Simulation summary

[r²SCAN] 3C-SiC [F-43m], interstitial S, in the lowest form on its migration path (remark: not checked against measurements): lowest principal elastic dipole moment at charge +2 and E_F = E_v (positive sign: defect expands the lattice) = 19.9 eV, intermediate principal component of the defect elastic dipole in charge state +2, Fermi energy at the valence-band maximum, positive for a defect that expands the host = 23.6 eV, largest eigenvalue of the defect force-dipole tensor at charge +2, with the Fermi level at the valence band edge (positive when the defect expands the lattice) = 45.0 eV
[HSE06] m-zirconia, Ta–H complex (Ta_Zr–H_i), charge +1, spin 1/2, about C1 symmetry, nucleus: Zr with 7 O at 2.05 to 2.25 Å, 3.4 Å from the atom with the most spin (remark: hardly checked against measurements for such a metal; this charge is never the stable one; the isotropic part is numerically unsure by about 3 MHz; the isotropic part lacks core polarization): isotropic ⁹¹Zr HFCC = -12.6 MHz